DFT results

crystal & space group & system & method & remark & result \\
\hline
free-standing (100) slab of tetragonal (P42/nmc) Hf$_{0.5}$Zr$_{0.5}$O$_{2}$ with 8 cation layers & - & indexing cell 3.6 × 3.6 × 5.2 Å, alternate-plane Hf/Zr order, substitution per face: 2 × (2 F for one O) per 37 Å² & r2SCAN+rVV10 & not checked against measurements; the bare film is only metastable; it may have no barrier to the lower form; only metastable & E(products) − E(reactants) per O replaced by 2 F when the clean slab reacts with HF and liberates H$_{2}$O -2.535 eV; IP − IP_bare (each from the bulk valence band edge and averaged over both faces) 2.68 eV \\
an N vacancy near the interface of SiO2 on GaN(1-100) & - & 3.3 Å into the GaN from interface 1, at a site bonded to 4 Ga & TASK & one site in one model; a metastable level in HSE06; the same calculation in HSE06 missed its lab check & (+3/+2) charge transition level above the VBM of GaN 0.17 eV; (+2/+1) charge transition level above the VBM of GaN 0.02 eV \\
hexagonal GaN & - & $\mathrm{Ca_{Ga}}$-$\mathrm{Li_{Ga}}$ complex, charge -2, spin 1/2, about Cs symmetry, nucleus: Ca with 5 N at 2.19 to 2.93 Å, part of the defect, 2.19 Å from the atom with the most spin & r2SCAN on HSE06 geometries & the isotropic part lacks core polarization & A$_{iso}$(⁴³Ca) -20.2 MHz; anisotropic ⁴³Ca hyperfine constant b (A∥ = a + 2b) -6.79 MHz \\
the reaction Pt(CH3)2(CO)2* → Pt(CH3)(CO)2* + CH3* on Si-terminated PtSi(011) (axes b < a < c) precovered with 17.7 Pt per nm² & - & 1.58 nm² cell & rev-vdW-DF2 & - & d(Pt–C) at the transition state for the bond being cleaved 2.41 Å; transition-state imaginary-mode wavenumber with immobile slab atoms, sign dropped 245 cm-1; Q$_{ads}$^TS (Bader, net) -0.10 e; E$_{ZPE}$(TS) − E$_{ZPE}$(IS) -0.07 eV \\
hexagonal Ru & P6$_{3}$/mmc & Al-P complex formed by replacing two Ru atoms with one Al and one P, 96-site supercell, pair separation 2.90 Å, lattice-site separation 2.65 Å, 2 common host neighbors & DFT-r2SCAN & - & change in total relaxation volume on association of the two defects 0.3 Å^3; max. displacement of a matrix atom 0.04 Å; Bader charge on Al 1.98 e; d$_{min}$(Al-Ru) 2.65 Å; offset Δr(Al) from the lattice site 0.04 Å; Bader charge on P -0.37 e \\
HI on Cl-precovered Ir(111) (7.8 Cl/nm²) & - & cell cross-section 1.03 nm^2 & rev-vdW-DF2 & the layer rearranges into a higher form than its reference, and a lower one may exist; the search may have missed a lower arrangement of the layer & net atoms-in-molecules (AIM) charge of the adsorbate 0.35 e; adsorption-induced work function change -0.51 eV; upper end of the adsorbate's harmonic vibrational spectrum 2024 cm-1 \\
orthorhombic IrSi & Pnma & $\mathrm{Mg_{i}}$ migration, c > a > b & DFT-r2SCAN & - & QTAIM charge of Mg in the ground-state configuration 1.64 e; m_Mg, lowest-energy state 0 Bohr magnetons; relaxation volume Ω$_{rel}$ of the lowest-energy state 23.1 Å^3; minimum Mg-Ir distance in the ground state 2.60 Å; minimum Mg-Si distance in the ground state 2.61 Å \\
zinc-blende GaAs & F-43m & Pt on Ga's site, charge 0, spin 3/2, about Td symmetry, nucleus: Pt with 4 As at 2.44 Å, part of the defect and with the most spin & r2SCAN on HSE06 geometries & transition-metal guests' couplings missed their lab check; the ground state is unsure; the orbital term is left out, and may be large; in a test radical the isotropic part was over 25% off the all-electron value & ¹⁹⁵Pt dipolar hyperfine constant A$_{dip}$ (A$_{∥}$ = A$_{iso}$ + 2A_dip) 0.00 MHz \\
I-modified (100) Si (2×1 reconstruction, starting termination of one H per dimer atom, 6.8 I-for-H substitutions per nm²) & - & recoil ejection of SiI from the surface, outward momentum normal to the surface imparted to the entire SiI moiety, attached via 3 Si–Si bonds with its Si lying 2.45 Å beneath the topmost atom, 1.18 nm² simulation cell, 0 K & RPBE on r2SCAN geometries & the same calculation in r2SCAN missed its lab check on differences between elements' cohesive energies & unrelaxed removal energy of neutral SiI (all atoms fixed) 4.88 eV \\
baddeleyite (ZrO$_{2}$) & - & $\mathrm{Cl_{O}}$-$\mathrm{Mg_{Zr}}$ complex, charge -2, spin 1/2, on the O site with 3 Zr at a mean 2.09 Å, about C1 symmetry, nucleus: Cl with 1 Mg at 2.35 Å and 2 Zr at 2.48 to 2.53 Å, part of the defect, 2.48 Å from the atom with the most spin & r2SCAN on HSE06 geometries & the isotropic part lacks core polarization; in a test radical the isotropic part was over 25% off the all-electron value & ³⁵Cl isotropic HFCC -0.60 MHz; A$_{aniso}$(³⁵Cl) (A∥ = A$_{iso}$ + 2A_aniso) 0.57 MHz \\
Si-H bond of Si(SiH$_{3}$)F$_{2}$-H, a model cluster for silicon, oxidized by aqueous H$_{2}$O$_{2}$ in the presence of F⁻ & - & 3 more explicit waters, c(etchant) = 1 mol/L, etchant preassembled, oxidation in multiple steps & r2SCAN-D4/SMD//B3LYP-D4 & this method missed its lab check & ΔG‡(25 °C, largest rise from reactants or any earlier minimum, incl. off-path) 43.0 kJ/mol; log10 of the Eyring rate constant per bond (s⁻¹) at 25 °C and 1 M preassociated etchant 5.3 \\
gas-phase dissociative ionization e⁻ + Ru(CO)2(tBu-dad) → Ru(CO)(tBu-dad) + CO⁺ + 2 e⁻ & - & tBu-dad: 1,4-di-tert-butyl-1,4-diazabutadiene & PBE0-D3(BJ)//ωB97X-D3(BJ) & not checked against measurements; a ground state's spin is unsure & thermochemical threshold E$_{th}$(0 K) 16.03 eV \\